Calculated properties

| crystal | space group | theory | ΔEf [eV atom⁻¹] |
|---|---|---|---|
| Al₂Nb₃Ti₃C₄ | P3̄m1 | PBEsol | -0.74 |